Calculated properties

crystal, space group, case, method, "r_min(Ir–O), charge state q = -5 [Å]", off-centre displacement of the Ir atom at charge -5 [Å]
ZrSiO4, I41/amd, Ir on Si's site, r2SCAN, 2.00, 0.97